Simulation summary

* Al-terminated Al₃Ta(110) slab with P substituted at one Al site 4.0 Å below the surface: BEEF-vdW on rescaled rev-vdW-DF2 geometries (remark: the same calculation in rev-vdW-DF2 missed its lab check on pure metals) substitution energy of P for Al (P referenced to gas-phase PH₃ minus 3/2 H₂, Al to solid Al) 0.38 eV
* Ti-doped 180° (010) domain wall (Ti on the Zr site) in the polar orthorhombic Pca2_1 phase of ZrO₂, locally Pbca wall with tetragonal-mode reversal but no polar-layer shift, one q = 0 defect per 54 Å² of wall, located at (0, 0, 0) in the non-polar parent cell: PBEsol on r2SCAN+rVV10 geometries (remark: not checked against measurements) defect binding energy at the domain wall, where positive values favor binding -0.002 eV, magnitude of the energy change of the defect from one domain to the other 0.000 eV
* an N dangling bond (backed by three Ga) near the interface of HfO2 on GaN(0001), 1.2 Å into the GaN from interface 2, the N face, (000-1), of GaN against HfO2: HSE06 (remark: one site in one model; this method failed its lab check on Si and SiC; includes rebonding) vertical charge transition level above the GaN VBM (charge 0 → -1) 1.71 eV, Franck-Condon shift in the final state of the 0 → -1 charge transition 1.00 eV, mass-weighted atomic displacement on charge capture or emission, ΔQ (0/-1) 5.3 amu^½ Å
* non-crystalline InGaZnO₄, O atom (bonded to 2 In, 1 Ga and 1 Zn at 2.03 to 2.24 Å), melt-quench model no. 6, without defects: r2SCAN (remark: such values missed their lab check; a learned potential made the glass) ¹⁷O QCC (C_Q) 4.27 MHz, η (EFG) 0.62
* freestanding ZrO₂ membrane with (100) faces and 5 cation layers, derived from the cubic Fm-3m polymorph, no adsorbates, symmetry imposed: HSE06 on r2SCAN+rVV10 geometries (remark: not checked against measurements; keeps its phase only while its symmetry is held; the k-mesh can miss a band edge) EA (bulk band edge, mean of both faces) 3.70 eV
* electron-induced dipolar dissociation of gaseous Ta(OH)₄ into Ta(OH)₃⁺ and OH⁻: r2SCAN-D4//ωB97X-D3(BJ) (remark: not checked against measurements) 0 K thermochemical threshold energy 9.10 eV
* amorphous Ga-Zn-O with Ga:Zn = 2:1, Ga atom (bonded to 4 O; 2.77 Å from the defect) at an O vacancy holding one H (charge +1; as H on metal; the missing O was bonded to 2 Ga and 1 Zn; nearest metals Ga at 1.8 Å, Zn at 2.2 Å, Ga at 2.8 Å, Ga at 3.1 Å and Ga at 3.3 Å): r2SCAN (remark: such values missed their lab check; a learned potential made the glass) ⁷¹Ga quadrupole coupling C_Q (eQV_zz/h) 27.2 MHz, η (EFG) 0.26
* isolated system of one neutral rhodium atom and one neutral gold atom, lowest electronic state found, head-on collision, vs. center-of-mass energy: scalar-relativistic MP2 (remark: not checked against measurements) distance of closest approach at 1 eV 1.958 Å, distance of closest approach at 3 eV 1.867 Å, distance of closest approach at 10 eV 1.690 Å, distance of closest approach at 30 eV 1.480 Å, distance of closest approach at 100 eV 1.218 Å
* hafnium silicate (I4₁/amd), ruthenium at an interstitial site: DD-RSH-CAM (remark: a lower state may be missing; a charge may not be stable; the carriers may be the host's own; a further charge may be stable; this method missed its lab check) highest thermodynamically stable charge state 5 e
* a-SiO₂ (4.1 OH/nm²), bis(ethylcyclopentadienyl)ruthenium adsorbed on a full inhibitor layer of hexamethyldisilazane (bound by SiMe3(NHSiMe3) + H* → SiC3H9* + SiC3H11N; 2.8 per nm²), less one molecule per cell,, 1.45 nm² surface unit cell: transition-state theory on optB88-vdW//r2SCAN+rVV10 (remark: not checked against measurements; one patch of a glass that a learned potential made; the slab has a lower form; with estimated vibrations) Arrhenius activation energy for molecular desorption (250 °C) 0.88 eV, log10(k_des/s⁻¹) for molecular desorption at 150 °C 7.7, log10(k_des/s⁻¹) for molecular desorption at 250 °C 9.7, log10(k_des/s⁻¹) for molecular desorption at 350 °C 11.1
* SiHFCl₂⁻(g) → SiHCl₂(g) + F⁻(g): ωB97M-V//ωB97X-D3(BJ) (remark: not checked against measurements) fragmentation energy at 0 K 3.56 eV
* a-InGaZnO (In:Ga:Zn = 1:1:2), O atom (bonded to 1 Ga and 3 Zn; 3.46 Å from the defect) at interstitial H (charge -1; as a hydroxyl; nearest metals In at 2.5 Å, In at 2.6 Å, Zn at 2.6 Å, Zn at 2.8 Å and In at 2.9 Å): LAK on r2SCAN geometries (remark: such values missed their lab check; a learned potential made the glass; metals trap two of the electrons, and in HSE06 such forms are almost never as stable as charge +1) ¹⁷O QCC (C_Q) -2.17 MHz
* SiBr4 adsorbed on amorphous Al2O3 with 7.2 OH per nm², coverage 0.90 per nm², reacted: split into SiOHBr3 (with OH from the surface, unbound) and Br (on Al), 1 Br-Si bond opened: RPBE-D3//r2SCAN+rVV10 (remark: not checked against measurements; one small patch, and a learned potential made the glass; the surface is metastable, as it has a lower form; other products may be lower) E_ads for reactive adsorption from the gas phase (negative if exothermic) -1.58 eV
* zero-bias (short-circuit) wurtzite AlN(0001) capacitor with two MoO₂-terminated SrMoO₃(001) contacts, 8 cation planes thick, cubic perovskite SrMoO3 strained to fit the film, single domain, at the interface that the polarization points toward: r2SCAN+rVV10 (remark: not checked against measurements; an electrode reconstructed; an interface reacted) areal number density of film Al to electrode O contacts 9.3 per nm², d_min(Al_film–O_electrode) 1.72 Å, average Al(film)–O(electrode) bond length 1.82 Å, areal number density of film Al to electrode Mo contacts 14.7 per nm², d_min(Al_film–Mo_electrode) 2.63 Å, average Al(film)–Mo(electrode) bond length 3.03 Å
* bare C54-TiSi2(001), surface Ti atom (bonded to 8 Si, and to In of the adsorbate; 0.1 Å below the adsorbate-free surface's top heavy atom) beside reacted InMe3 (split into C2H6In (on Si and Ti) and CH3 (on Si)), coverage 0.64 per nm²: RPBE ΔSCF on r2SCAN+rVV10 geometries (remark: its lab check passed, but had no case like this; the thin slab distorts; the surface is metastable, as it has a lower form; its calibration, in a metal, may not carry over; other products may be lower) Ti 2p3/2 binding energy (referenced to the Fermi level, calibrated to one measured line) 453.84 eV
* c-silicon, defect pair of an aluminum substitutional and a platinum substitutional, charge 0, spin 1/2, about C1 symmetry, nucleus: Al with 3 Si at 2.43 to 2.45 Å and 1 Pt at 2.44 Å, part of the defect, 3.86 Å from the atom with the most spin: HSE06 (remark: the isotropic part lacks core polarization) ²⁷Al principal hyperfine constant Aii (smallest in magnitude) -13.7 MHz, ²⁷Al principal hyperfine constant Aii (middle in magnitude) -14.9 MHz, largest-magnitude principal component of A(²⁷Al) -16.8 MHz
* Yb-doped, O-deficient tetragonal Hf₀.₅Zr₀.₅O₂ (P42/nmc) with Yb on 6.25% of cation sites and compensating vacancies on 1.56% of O sites, σ = 0, single SQS configuration, Hf₁₅Zr₁₅Yb₂O₆₃: HSE06 on r2SCAN+rVV10 geometries (remark: not checked against measurements; 4f levels left out) computed bandgap energy (counting any defect levels) 5.8 eV
* hafnium oxide (Pca2₁), molybdenum at an interstitial site, ground-state configuration along the migration path: HSE06 (remark: a rival form or path lies close; not checked against measurements) trace of the relaxation volume tensor for q = +2, EF at the VBM 15.1 Å³, relaxation volume (charge state +2, electron reservoir at the CBM) 17.9 Å³
* gas-phase addition of SiH₄ to MoO₂I₂ to form Mo(SiH₃O)(OH)I₂: ωB97X-D3(BJ) q(Mo) (Hirshfeld, reactant 1) 0.75 e, second reactant's reacting H–Si bond length 1.48 Å, Mayer bond order in reactant 2 of the H–Si bond involved in the reaction 0.96
* Be-doped, O-deficient tetragonal HfO₂ (P42/nmc) with Be on 6.25% of cation sites and compensating vacancies on 3.12% of O sites, σ = 0, single SQS configuration, Hf₃₀Be₂O₆₂: HSE06 on r2SCAN+rVV10 geometries (remark: not checked against measurements; the tetragonal cell is distorted, and is tetragonal only on average) computed bandgap energy (counting any defect levels) 5.8 eV
* the aqueous cleavage of the Si-N bond of Si(OSiH3)2(NH2)-NHSiH3 (a cluster model of silicon oxynitride) by OH⁻, 3 further explicit waters, etchant at 1 mol/L, associative path: ωB97M-V/SMD//B3LYP-D4 (remark: this method missed its lab check) Gibbs energy ΔG of the post-reactive complex relative to the reactants at infinite separation (25 °C) -18.1 kJ/mol
* InMe3 adsorbed on fluorinated bixbyite In2O3(111), with 10.1 F per nm², associative (non-dissociative) adsorption at 0.56 nm⁻²: r2SCAN+rVV10 (remark: not checked against measurements; partly dissociated, with a bond stretched by over 18%; the gap nearly closes, so it's sensitive to the cell and method; one of several forms of this termination; at best metastable, as a reacted form is lower in r2SCAN+rVV10) energy of adsorption, negative when adsorption is favorable -1.41 eV
* rhodium cluster containing 5 atoms, supported on tungsten(110), without surface reaction: PBEsol (remark: the same calculation in r2SCAN+rVV10 missed its lab check) energy of the heaped or upright form less the flat-lying form 3.13 eV
* aqueous reaction SiF₃-NHSiH₃ + F⁻ (Si–N cleavage, SiN_x cluster model), associative attack at 1 molar etchant, with 3 more water molecules included explicitly: ωB97M-V/C-PCM//B3LYP-D4 (remark: this method missed its lab check; the change with temperature is unreliable; ωB97M-V's Si-N barriers are far below those from measured etch rates) base-10 logarithm of the per-bond Eyring rate in s⁻¹ at 80 °C and an etchant concentration of 1 mol L⁻¹ 5.4